DFT results

According to r²SCAN+rVV10, the reaction O-H* + SiHCl3 → O-SiCl3* + H2 (first ligand exchange) on α-cristobalite SiO₂(101) at a hydroxyl coverage of 4.9 nm⁻² (one OH per silanol Si) (periodic cell with a 1.63 nm² cross section) has a highest occupied level of the slab relative to the vacuum level after the reaction and removal of any gaseous product of -8.18 eV, a slab LUMO energy relative to vacuum after the reaction step (any gaseous product removed) of -1.52 eV and a Δμz per cell (z outward, surface after the step minus surface before, any gaseous product removed) of 0.07 e Å.
At the r²SCAN+rVV10 level, the reaction SiCl4 → SiCl3* + Cl* (dissociative adsorption) on bare Si(100), with buckled dimers (p(2×2)) (1.18 nm² cell) (remark: its k-points omit Γ, so the gap may be too wide) shows a top of the slab's occupied states referenced to vacuum before the step of -5.35 eV and a lowest unoccupied energy level of the starting slab with respect to vacuum of -4.90 eV.
At the r²SCAN+rVV10 level, fluorinated monoclinic HfO₂ (001) slab, 7.6 bridging F per nm², 5.7 O per nm² replaced by 2 F each (lateral cell area of 1.05 nm²) (remark: the starting surface has a lower form) shows a valence band maximum of the slab relative to vacuum of -9.27 eV and a LUMO energy of the slab with respect to the vacuum level of -4.54 eV.
According to r²SCAN+rVV10, the reaction N-SiH3* + NH2 → N-SiH2* + NH3 (hydrogen abstraction by a radical; following N-H* + SiH3(NiPr2) → N-SiH3* + HNiPr2; the grafted Si is bonded to one NH of the surface) on β-Si3N4(0001) with 6.0 NH2 and 6.0 NH per nm² (1.50 nm² cell) has a highest occupied level of the slab relative to the vacuum level after the reaction and removal of any gaseous product of -4.30 eV, a slab LUMO energy relative to vacuum after the reaction step (any gaseous product removed) of -2.17 eV and a Δμz per cell (z outward, surface after the step minus surface before, any gaseous product removed) of -0.05 e Å.